First-principles data

Q: What does DD-RSH-CAM give for hydrogen replacing oxygen (H_O) in MgAl2O4 spinel (remark: this charge state isn't settled)?
A: The nearest-neighbour distance dNN of H (neighbour: Mg), charge +1 is 1.95 angstrom, the off-center displacement of H (charge state +1) is 0.11 angstrom, the nearest-neighbour distance dNN of H (neighbour: Al), charge -1 is 1.77 angstrom and the off-center displacement of H (charge state -1) is 1.35 angstrom.